[rev-vdW-DF2] a parallel bilayer of WSe2 in AbA BcB stacking, at -1% biaxial strain, sites lettered from the bottom, anions in capitals (remark: not checked against measurements): VBM relative to the vacuum level above = -5.282 eV, conduction band edge with respect to the vacuum level above the slab = -3.926 eV
[LDA] 5-layer stack of BN in Ab Bc Ab Ba Ac stacking, sites lettered from the bottom, anions in capitals (remark: not checked against measurements): VBM relative to the vacuum level above = -5.984 eV, conduction band edge with respect to the vacuum level above the slab = -1.828 eV
[rev-vdW-DF2] 3R-stacked bilayer WS₂ (AbA BcB), at +4% biaxial strain, sites lettered from the bottom, anions in capitals (remark: not checked against measurements): VBM relative to the vacuum level above = -5.375 eV, conduction band edge with respect to the vacuum level above the slab = -4.797 eV
[optB86b-vdW] 5-ML MoS₂ with AbA/BaB/AcA/BaB/AbA interlayer registry, sites lettered from the bottom, anions in capitals (remark: not checked against measurements): VBM relative to the vacuum level above = -5.480 eV, conduction band edge with respect to the vacuum level above the slab = -4.511 eV